First-principles data

Z-phase CrNbN by HISS => near-Fermi-level density of states (DOS, window half-width ≈ 0.2 eV) 0.293 states/eV per atom
WC-type zirconium monotelluride by r2SCAN => near-Fermi-level density of states (DOS, window half-width ≈ 0.4 eV) 0.234 states/eV per atom
Mg6Ba2Si3 (P-62m, No. 189) by SCAN+rVV10 => near-Fermi-level density of states (DOS, window half-width ≈ 0.4 eV) 0.359 states/eV per atom
AgPt3 (C2/m, No. 12), neutral O_i, 36-atom cell by r2SCAN => near-Fermi-level density of states (DOS, window half-width ≈ 0.4 eV) 0.940 states/eV per atom